crystal	system	theory	remark	segregation energy relative to a substitutional site in bulk TiSi2 (negative = favorable segregation) [eV]
Si-site Al at the (113) twin boundary in the C54 phase of TiSi2	Si site, 3.5 Å from GB plane, Γ = 1/(0.72 nm²), axes a < b < c	r2SCAN	not checked against measurements	-0.23